rMS-RPBEl run on orthorhombic ordered CdS0.5Se0.5 [Pmmn, No. 59] finished: DOS near EF (about ±0.2 eV) = 0.120 states/eV per atom
r2SCAN run on (110) tetragonal TaCuZn2 surface [P4/mmm, No. 123], thickness t = 7.9 Å finished: DOS near EF (about ±0.2 eV) = 0.402 states/eV per atom
GAM run on (11-20) trigonal SrMgZn2Ge2 surface [P-3m1, No. 164], thickness t = 10.7 Å finished: DOS near EF (about ±0.2 eV) = 0.221 states/eV per atom
PBEsol run on (10-10) hexagonal CrPdAs surface [P-62m, No. 189], thickness t = 5.6 Å finished: DOS near EF (about ±0.2 eV) = 0.612 states/eV per atom, degree of spin polarisation around EF = 46.70 %, largest on-site spin moment = 3.358 Bohr magnetons
r2SCAN run on (11-20) trigonal CuSnSb surface [P3m1, No. 156], thickness t = 4.0 Å (remark: doubtful) finished: DOS near EF (about ±0.2 eV) = 0.589 states/eV per atom
r2SCAN run on tetragonal UIrSi3 [I4mm, No. 107] finished: DOS near EF (about ±0.2 eV) = 0.541 states/eV per atom, degree of spin polarisation around EF = 50.53 %, largest on-site spin moment = 2.376 Bohr magnetons
PBEsol run on Sr3Cu2Ga7 [C2/m], (100) surface, 13.7 Å film (remark: doubtful) finished: DOS near EF (about ±0.2 eV) = 0.408 states/eV per atom
HSE06 run on Ca3AuIn3Ge2 [P-62m], (10-10) surface, 19.0 Å film finished: DOS near EF (about ±0.2 eV) = 0.234 states/eV per atom
PBEsol run on FeSi, (110) film, about 14 Å thick, with Ru for the outermost Fe finished: DOS near EF (about ±0.2 eV) = 0.295 states/eV per atom
BEEF-vdW run on TlNi3O6 [C2/m], (010) surface, 16.9 Å film finished: DOS near EF (about ±0.2 eV) = 0.312 states/eV per atom, degree of spin polarisation around EF = 48.11 %, largest on-site spin moment = 0.663 Bohr magnetons
HISS run on (11-20) trigonal AuCu5Sn6 surface [P-31m, No. 162], thickness t = 10.8 Å finished: DOS near EF (about ±0.2 eV) = 0.321 states/eV per atom
optPBE-vdW run on tetragonal ordered Ta2W0.5Mo2.5 [P4/mmm, No. 123] finished: DOS near EF (about ±0.2 eV) = 0.551 states/eV per atom
r2SCAN run on (100) tetragonal CoSn4 surface [P4/nbm, No. 125], thickness t = 12.4 Å (remark: doubtful) finished: DOS near EF (about ±0.2 eV) = 0.475 states/eV per atom
LDA run on (100) orthorhombic VW2GeSi5 surface [Fmm2, No. 42], thickness t = 9.0 Å finished: DOS near EF (about ±0.2 eV) = 0.721 states/eV per atom
PBEsol run on Au2Cu8Si, (100)-oriented slab, ca. 13 Å thick, in the ordered crystal's own setting finished: DOS near EF (about ±0.2 eV) = 0.279 states/eV per atom
HSE12s+SOC run on NbCu2 [P6/mmm], (11-20) surface, 6.4 Å film finished: DOS near EF (about ±0.2 eV) = 0.634 states/eV per atom
BEEF-vdW run on (110) monoclinic PtSbAs surface [P21/c, No. 14], thickness t = 8.8 Å finished: DOS near EF (about ±0.2 eV) = 0.369 states/eV per atom
LDA run on YbAuSb, (10-10) film, about 8 Å thick finished: DOS near EF (about ±0.2 eV) = 0.206 states/eV per atom
r2SCAN run on (100) tetragonal Ti5MoCu2 surface [I4/mmm, No. 139], thickness t = 4.4 Å finished: DOS near EF (about ±0.2 eV) = 1.432 states/eV per atom
MS-B86bl run on Mg2Ge [P-62m], (10-10) surface, 18.5 Å film finished: DOS near EF (about ±0.2 eV) = 0.205 states/eV per atom
HSEsol run on (001) orthorhombic Zr2InN surface [Cmcm, No. 63], thickness t = 9.2 Å finished: DOS near EF (about ±0.2 eV) = 0.382 states/eV per atom
r2SCAN run on (100) monoclinic Ir3Cu4Al3 surface [P2/m, No. 10], thickness t = 5.6 Å finished: DOS near EF (about ±0.2 eV) = 0.469 states/eV per atom
r2SCAN run on (010) monoclinic Ba6O5F surface [C2/m, No. 12], thickness t = 11.6 Å finished: DOS near EF (about ±0.2 eV) = 0.290 states/eV per atom
LDA run on FePdNi [I4mm], (100) surface, 6.5 Å film finished: DOS near EF (about ±0.2 eV) = 1.028 states/eV per atom, degree of spin polarisation around EF = -66.52 %, largest on-site spin moment = 2.916 Bohr magnetons